First-principles data

[r2SCAN+rVV10] bare TiN(100), RuO4 adsorbed on a full inhibitor layer of thiophene (bound by thiophene → C4H3S* + ½ H2; 3.9 per nm²), 1.78 nm² cell: minimum O(molecule)–Ti(surface) distance = 1.76 Å, h(Ru) of the precursor above the uppermost heavy atom of the unperturbed layer = -1.1 Å, q_Bader of the adsorbed molecule = -1.57 e